Computed values

Formula & Space group & Method & Result \\
\hline
Re2 S1 Se1 Te2 & P3m1, #156 & rVV10 & elastic constant C33 56.35 GPa; elastic constant C44 8.75 GPa; Poisson's ratio (Hill average) 0.337 \\
Hf4 Ni3 & P6/mmm, #191 & DFT (PBEsol) & elastic constant C33 258.6 GPa; elastic constant C44 45.39 GPa; Poisson's ratio (Hill average) 0.309; longitudinal speed of sound in a polycrystal 4.298 km/s; transverse speed of sound in a polycrystal 2.261 km/s; elastic Debye temperature 299.3 K \\
N5 Sr2 Zr2 & P4/mmm, #123 & r2SCAN meta-GGA & elastic constant C33 155.1 GPa; elastic constant C44 49.96 GPa; Poisson's ratio (Hill average) 0.356; longitudinal speed of sound in a polycrystal 5.877 km/s; transverse speed of sound in a polycrystal 2.781 km/s; elastic Debye temperature 366.4 K \\
Cu2 Sc3 Zn1 & P4/mmm, #123 & HSE06 hybrid DFT & elastic constant C33 117.5 GPa; elastic constant C44 59.66 GPa; Poisson's ratio (Hill average) 0.285; longitudinal speed of sound in a polycrystal 5.286 km/s; transverse speed of sound in a polycrystal 2.898 km/s; elastic Debye temperature 367.6 K \\
HfIrIn5 & P4/mmm & DFT (PBEsol) & elastic constant C33 141.1 GPa; elastic constant C44 31.73 GPa; Poisson's ratio (Hill average) 0.349; longitudinal speed of sound in a polycrystal 3.680 km/s; transverse speed of sound in a polycrystal 1.771 km/s; elastic Debye temperature 213.8 K \\
TaPt6Sn & P4/mmm & r2SCAN meta-GGA & elastic constant C33 318.2 GPa; elastic constant C44 59.26 GPa; Poisson's ratio (Hill average) 0.360; longitudinal speed of sound in a polycrystal 4.187 km/s; transverse speed of sound in a polycrystal 1.956 km/s; elastic Debye temperature 260.1 K \\
Cu1 Mg1 Rh1 Zr1 & P$\bar{4}$2m, #111 & DFT (PBEsol) & elastic constant C33 165.6 GPa; elastic constant C44 49.63 GPa; Poisson's ratio (Hill average) 0.347; longitudinal speed of sound in a polycrystal 4.967 km/s; transverse speed of sound in a polycrystal 2.401 km/s; elastic Debye temperature 318.3 K \\
MoIr3Al2 & P4/mmm & DFT (PBEsol) & elastic constant C33 369.3 GPa; elastic constant C44 184.0 GPa; Poisson's ratio (Hill average) 0.267; longitudinal speed of sound in a polycrystal 5.718 km/s; transverse speed of sound in a polycrystal 3.225 km/s; elastic Debye temperature 445.5 K \\